Task: estimate the r2SCAN on HSE06 geometries result for a lanthanum-for-zirconium substitution in monoclinic ZrO₂ (charge 0, spin 1/2, about C1 symmetry, nucleus: Zr with 7 O at 2.03 to 2.33 Å, 3.93 Å from the atom with the most spin) (remark: a lower, rearranged state exists).
Answer: e²qQ/h (⁹¹Zr) 23.0 MHz and net spin within the atom's Voronoi cell 0.004 electrons